First-principles data

At the PET-OMat-S (machine-learned potential) level, ordered PbGe0.25Sn0.75 (space group P-43m, no. 215) shows a longitudinal speed of sound in a polycrystal of 2.612 km/s, a transverse speed of sound in a polycrystal of 1.298 km/s and an elastic Debye temperature of 128.3 K.
According to DFT (PBEsol), Ti2NbFe2Pd (space group I4/mmm, no. 139) has a longitudinal speed of sound in a polycrystal of 6.147 km/s, a transverse speed of sound in a polycrystal of 3.134 km/s and an elastic Debye temperature of 437.1 K.
At the DFT (PBEsol) level, Nb3WNi2Al6 (space group R3m, no. 160) shows a longitudinal speed of sound in a polycrystal of 6.897 km/s, a transverse speed of sound in a polycrystal of 4.130 km/s and an elastic Debye temperature of 560.0 K.
At the PET-MAD-S 1.6 (machine-learned potential) level, NaBaHgBi (space group F-43m) shows a longitudinal speed of sound in a polycrystal of 2.112 km/s, a transverse speed of sound in a polycrystal of 0.919 km/s and an elastic Debye temperature of 95.44 K.
According to DFT (PBEsol), HfZr5Rh4Cu2 (space group I4mm) has a longitudinal speed of sound in a polycrystal of 4.801 km/s, a transverse speed of sound in a polycrystal of 2.100 km/s and an elastic Debye temperature of 274.4 K.
At the PET-OMAD-S (machine-learned potential) level, LiZrRuSb (space group F-43m, no. 216) shows a longitudinal speed of sound in a polycrystal of 5.167 km/s, a transverse speed of sound in a polycrystal of 2.757 km/s and an elastic Debye temperature of 362.1 K.
At the EAM (force field) level, Mo2WAl (space group Fm-3m, no. 225) shows a longitudinal speed of sound in a polycrystal of 5.375 km/s, a transverse speed of sound in a polycrystal of 2.796 km/s and an elastic Debye temperature of 366.9 K.
According to DFT (PBEsol), Ba2SrCu3O6 (space group C2/m, no. 12) has a longitudinal speed of sound in a polycrystal of 5.588 km/s, a transverse speed of sound in a polycrystal of 3.150 km/s and an elastic Debye temperature of 431.5 K.
According to PET-OMAD-S (machine-learned potential), AlInGaAsP2 (space group C2221, no. 20) has a longitudinal speed of sound in a polycrystal of 5.242 km/s, a transverse speed of sound in a polycrystal of 2.872 km/s and an elastic Debye temperature of 336.8 K.
According to BEEF-vdW, Ti4PdPt3Ge4 (space group P-43m, no. 215) has a longitudinal speed of sound in a polycrystal of 4.764 km/s, a transverse speed of sound in a polycrystal of 2.372 km/s and an elastic Debye temperature of 302.2 K.
At the DFT (PBEsol) level, Ti8Zn3Pt (space group C2/m) shows a longitudinal speed of sound in a polycrystal of 5.488 km/s, a transverse speed of sound in a polycrystal of 2.774 km/s and an elastic Debye temperature of 370.2 K.
At the PET-OMat-S (machine-learned potential) level, NbNiCo4 (space group F-43m, no. 216) shows a longitudinal speed of sound in a polycrystal of 5.664 km/s, a transverse speed of sound in a polycrystal of 2.910 km/s and an elastic Debye temperature of 423.4 K.